Simulation summary

Task: estimate the TASK result for substitutional nitrogen (N_O) with additional hydrogen near the a-HfO₂/a-In₃GaZn₂O₈ heterointerface (6.4 Å into the amorphous In3GaZn2O8 from interface 1) (remark: one site in one model; one charge is only metastable; the glass itself may hold the carrier; the passivant doesn't stay bonded at the defect; includes a wider rearrangement of the stack; its depth differs with its charge; the same calculation in HSE06 missed its lab check).
Answer: +6/+4 CTL referenced to the VBM of amorphous In₃GaZn₂O₈ -0.46 eV and +5/+4 CTL referenced to the VBM of amorphous In₃GaZn₂O₈ -0.92 eV